Simulation summary

tetragonal LaN₂W (P4/mmm) by LDA → calculated band-gap energy 0.0 eV
rhombohedral Cu₅Ge (R32) by HSE06 → calculated band-gap energy 0.0 eV
orthorhombic Au₄CuGa (Cmmm) by optB86b-vdW → calculated band-gap energy 0.0 eV
monoclinic Ga₂NbTa (Pm) by HSE06 → calculated band-gap energy 0.0 eV
cubic Al₃MgO (Pm-3m) by TM → calculated band-gap energy 0.0 eV
orthorhombic SiSn (Pmma) by AM05+SOC → calculated band-gap energy 0.0 eV
tetragonal CuMo₂Ti₃ (P4/mmm) by LDA → calculated band-gap energy 0.0 eV
Zn3S2Te (P3m1) by r²SCAN-L → calculated band-gap energy 0.6 eV